Simulation summary

Crystal, Symmetry, System, Functional, Result, expt.
ordered Mg0.75Hg0.25S0.5Te0.5, "P3m1, no. 156", -, HSE06, theoretical min. direct gap 1.305 eV; hole effective mass (harmonic mean over directions) 0.299 m₀, -
columbite titanium(IV) oxide, -, -1.5% equibiaxial strain in (001), HSE06, theoretical min. direct gap 4.176 eV, "unstrained TiO2 (anatase, I41/amd): smallest direct gap 3.5 eV"
ordered Na0.5Li0.5TaS2, "P-3m1, no. 164", -, TASK, theoretical min. direct gap 1.922 eV, -
Mg6TiO8, Fm-3m, -, r²SCAN, theoretical min. direct gap 4.188 eV, -
LiScNiSi, F-43m, +2.4% biaxial strain in the (001) plane, HSE06, theoretical min. direct gap 1.272 eV; E_strained − E_unstrained 9.884 meV/atom; avg. in-plane stress (+ = tension) 4.862 GPa, -
Bi1 K1 O2, "C2/c, no. 15", +1% equibiaxial strain in (010), B1WC, theoretical min. direct gap 2.770 eV, -
B1 Cu2 Ga1 S4, "I-42m, no. 121", -, LDA, theoretical min. direct gap 0.652 eV, -
ordered BeSn0.5Ge0.5As2, "I-4, no. 82", -1% equibiaxial strain in (001), RS-DDH, theoretical min. direct gap 1.467 eV, -